Calculated properties

1. amorphous InGaZnO4 of low density (4.75 g/cm³), O atom (bonded to 1 In and 2 Zn; 3.46 Å from the defect) at interstitial H (charge +1; as a hydroxyl; nearest metals In at 2.7 Å, In at 2.8 Å, Zn at 2.9 Å, In at 3.2 Å and In at 3.6 Å): r2SCAN (remark: not checked against measurements; a learned potential made the glass; includes a lasting rearrangement of the glass; without the cell's charged background, about 0.2 eV higher per unit of positive charge; with the core hole its sign may differ) O 1s XPS binding energy shift (initial-state approximation) referenced to the mean of all O sites in the defect-free film -0.30 eV, initial-state O 1s core-level binding energy shift relative to the same atom in the defect-free structure -0.06 eV